Simulation summary

Task: estimate the DFT-LDA result for ordered Mo2BSn0.5Ge0.5 in P-6m2.
Answer: volume 14 Å³ per atom

Task: estimate the DFT (r2SCAN) result for Zr3CN2 in P-3m1.
Answer: energy of formation -1.7 eV per atom

Task: estimate the PET-MAD-S 1.6 (machine-learned potential) result for Ru3WSi4 in R3 (strained +2.25% in shear between [11-20] and [1-100]).
Answer: lowest optical phonon at the zone centre (negative if imaginary) 109.7 cm⁻¹

Q: What does PET-OMAD-S (machine-learned potential) give for ordered GaP0.25As0.5Sb0.25 in P-42m?
A: The shear modulus (Hill average) is 37.25 GPa, the Young's modulus (Hill average) is 93.06 GPa, the elastic constant C11 is 96.38 GPa, the elastic constant C12 is 43.78 GPa, the elastic constant C13 is 45.40 GPa and the elastic constant C33 is 94.92 GPa.

Task: estimate the DFT (r2SCAN) result for CoFeMn2Ba2P4 in C222 (under 6 GPa).
Answer: density of states within about 0.2 eV of the Fermi level 0.637 states/eV per atom

Q: What does AM05 give for ordered Rb0.5K0.5CdCl2Br in I4/mmm (remark: doubtful: the cell and its end members may not have kept one structure)?
A: The energy of mixing from KCdCl2Br and RbCdCl2Br in the P4/mmm structure is 0.113 meV/atom.

Task: estimate the optB88-vdW result for GaTiSr2N in P4/mmm.
Answer: net moment 0.2 μB per atom

Q: What does hybrid DFT (HSE06) give for ZnAu2Al in P4/mmm?
A: The elastic constant C13 is 125.8 GPa, the elastic constant C33 is 138.5 GPa, the elastic constant C44 is 51.00 GPa, the Poisson's ratio (Hill average) is 0.416, the longitudinal speed of sound in a polycrystal is 3.570 km/s and the transverse speed of sound in a polycrystal is 1.355 km/s.